DFT results

Q: What does r2SCANh give for AlGa7Mg16N32P8 (space group Cm, monoclinic)?
A: The calculated band gap in the presence of spin-orbit coupling is 4.04 eV, the crystal density is 3.82 g/cm^3 and the formation energy with respect to competing phases is 36 meV/atom.

Task: estimate the HSE result for HfO16Zr7 (space group P1, triclinic).
Answer: calculated band gap in the presence of spin-orbit coupling 5.51 eV

Q: What does r2SCANh give for GeO28Sn3Ti4Y8 (space group P2/m, monoclinic)?
A: The calculated band gap in the presence of spin-orbit coupling is 4.32 eV, the crystal density is 5.63 g/cm^3 and the formation energy with respect to competing phases is 8 meV/atom.

Task: estimate the HSE result for K16Na16HfO3(TeO3)15 (space group P3).
Answer: calculated band gap in the presence of spin-orbit coupling 4.06 eV

Q: What does r2SCANh give for O32Se8Te7Zr (space group P1, triclinic)?
A: The calculated band gap in the presence of spin-orbit coupling is 4.08 eV, the crystal density is 4.77 g/cm^3 and the formation energy with respect to competing phases is 16 meV/atom.

Task: estimate the HSE result for Bi7LaO48V8Zn16 (space group P1, triclinic).
Answer: calculated band gap in the presence of spin-orbit coupling 4.01 eV

Q: What does HSE give for Al48Ge11HfO96 (space group C2/m, monoclinic)?
A: The calculated band gap in the presence of spin-orbit coupling is 5.87 eV.

Task: estimate the HSEsol result for CaCd8Mg7Se12Te4 (space group P1, triclinic).
Answer: calculated band gap in the presence of spin-orbit coupling 2.14 eV, crystal density 4.61 g/cm^3 and formation energy with respect to competing phases 75 meV/atom

Task: estimate the HSEsol result for Ag8Al7InMg16Te32 (space group I-42m, tetragonal).
Answer: calculated band gap in the presence of spin-orbit coupling 2.26 eV, crystal density 4.62 g/cm^3 and formation energy with respect to competing phases 6 meV/atom

Task: estimate the r²SCAN result for Bi8O28PrTa4Y3 (space group P2/m, monoclinic) (remark: 4f levels left out).
Answer: calculated band gap in the presence of spin-orbit coupling 2.37 eV

Task: estimate the r2SCANh result for As12Ge8Mg8NP3 (space group C2, monoclinic).
Answer: calculated band gap in the presence of spin-orbit coupling 1.58 eV, crystal density 4.04 g/cm^3 and formation energy with respect to competing phases 65 meV/atom

Task: estimate the HSE result for YAl7C32N16H32Br24 (space group C2).
Answer: calculated band gap in the presence of spin-orbit coupling 3.47 eV

Q: What does HSE give for Ag16B8Ga7InSe32 (space group I-4, tetragonal)?
A: The calculated band gap in the presence of spin-orbit coupling is 1.83 eV, the crystal density is 5.76 g/cm^3 and the formation energy with respect to competing phases is 23 meV/atom.

Task: estimate the HSEsol result for Al7Cd8InSb8Te8 (space group P1, triclinic).
Answer: calculated band gap in the presence of spin-orbit coupling 1.42 eV, crystal density 5.29 g/cm^3 and formation energy with respect to competing phases 15 meV/atom

Q: What does HSE give for Al9As8N (space group P1, triclinic)?
A: The calculated band gap in the presence of spin-orbit coupling is 1.63 eV.

Task: estimate the r2SCANh result for CaHg7Mg8S32Zn16 (space group P-42m, tetragonal).
Answer: calculated band gap in the presence of spin-orbit coupling 2.76 eV, crystal density 4.40 g/cm^3 and formation energy with respect to competing phases 44 meV/atom